Simulation summary

With HISS, we obtain for a Zn-for-Al substitution paired with an Al vacancy defect (ZnAl–VAl) in AlN (μ<sub>tot</sub>(q = -2) = 2 μB, μ<sub>tot</sub>(q = -3) = 1 μB, q = -3 in a metastable atomic configuration) (remark: the pair isn't bound at some charges) a configuration-coordinate difference ΔQ between the q = -2 and q = -3 equilibrium geometries of 1.16 amu^½ Å and a largest atomic displacement between the -2 and -3 charge states of 0.13 Å.

Calculations on S on Si's site next to Se on Si's site in diamond cubic Si [Fd-3m] (net spin 0 μB at charge +2 and 1 μB at charge +1) with hybrid DFT (HSE06) yield a configuration-coordinate difference ΔQ between the q = +2 and q = +1 equilibrium geometries of 0.55 amu^½ Å and a largest atomic displacement between the +2 and +1 charge states of 0.03 Å.

With DD-r2SCAN, we obtain for Ag on Al's site in alpha-Al2O3 [R-3c] (net spin 1 μB at charge +1 and 2 μB at charge 0) a configuration-coordinate difference ΔQ between the q = +1 and q = 0 equilibrium geometries of 1.36 amu^½ Å and a largest atomic displacement between the +1 and 0 charge states of 0.11 Å.